| crystal | space group | system | theory | remark | result |
|---|---|---|---|---|---|
| Na2PdNiH6 | P-3m1 | - | TPSS | - | near-Fermi-level density of states (DOS, window half-width ≈ 0.2 eV) 0.126 states/eV per atom |
| CrAl | I41/amd, tetragonal | - | TASK | - | near-Fermi-level density of states (DOS, window half-width ≈ 0.2 eV) 0.509 states/eV per atom; spin polarisation in the vicinity of the Fermi level -25.32 %; largest local magnetic moment (spin contribution) 3.264 μB |
| Ta2Cr3Fe | R-3m, rhombohedral | - | optPBE-vdW | - | near-Fermi-level density of states (DOS, window half-width ≈ 0.2 eV) 1.430 states/eV per atom; spin polarisation in the vicinity of the Fermi level 13.25 %; largest local magnetic moment (spin contribution) 0.708 μB |
| Ru5Si3 | Cmmm | on the lattice of Co5Si3 | r²SCAN-L | - | near-Fermi-level density of states (DOS, window half-width ≈ 0.2 eV) 0.914 states/eV per atom |
| Ag4CuIn3 | P3m1, trigonal | - | vdW-DF3-opt1 | - | near-Fermi-level density of states (DOS, window half-width ≈ 0.2 eV) 0.287 states/eV per atom |
| TlGaSTe | P3m1, trigonal | - | rev-vdW-DF2 | - | near-Fermi-level density of states (DOS, window half-width ≈ 0.2 eV) 0.138 states/eV per atom |
| Sr2TiIrO6 | C2/m, monoclinic | same cell size and shape as Sr2HfIrO6 | HSE06 | - | near-Fermi-level density of states (DOS, window half-width ≈ 0.2 eV) 0.362 states/eV per atom |
| CuCdGe2As4 | I-4, tetragonal | (001) in-plane biaxial strain of -1.2% | WC | doubtful: the average over energy may be far from the value at the Fermi level itself, and can even change the other way | near-Fermi-level density of states (DOS, window half-width ≈ 0.2 eV) 0.441 states/eV per atom |
| TiPd2CoSi4 | Pm, monoclinic | - | LDA | - | near-Fermi-level density of states (DOS, window half-width ≈ 0.2 eV) 0.445 states/eV per atom |
| TaW7 | P4/mmm, tetragonal | - | LDA (VWN) | - | near-Fermi-level density of states (DOS, window half-width ≈ 0.2 eV) 0.371 states/eV per atom |
| WAl | I41/amd, tetragonal | - | r2SCAN | - | near-Fermi-level density of states (DOS, window half-width ≈ 0.2 eV) 0.415 states/eV per atom |
| hexagonal vanadium disilicide | - | +2% axial strain along [0001] at fixed cross-section | TPSS | - | near-Fermi-level density of states (DOS, window half-width ≈ 0.2 eV) 0.609 states/eV per atom |
| SmNiSi | I41md, tetragonal | - | r2SCAN | - | near-Fermi-level density of states (DOS, window half-width ≈ 0.2 eV) 1.455 states/eV per atom; spin polarisation in the vicinity of the Fermi level 58.32 %; largest local magnetic moment (spin contribution) 5.412 μB |
| Pt2Mo-type VNi2 | Immm | - | LDA | - | near-Fermi-level density of states (DOS, window half-width ≈ 0.2 eV) 0.864 states/eV per atom; average band velocity magnitude at E_F 3.484 10⁵ m/s |
| Ti2CuAl2 | R3m | +2% uniaxial strain along [0001] | PBEsol | - | near-Fermi-level density of states (DOS, window half-width ≈ 0.2 eV) 0.867 states/eV per atom; ΔE vs. the undeformed cell 3.957 meV atom⁻¹; uniaxial stress σ (positive in tension) 3.917 GPa |
| Ti2ZrC | P63/mmc, hexagonal | - | r2SCAN | - | near-Fermi-level density of states (DOS, window half-width ≈ 0.2 eV) 0.624 states/eV per atom |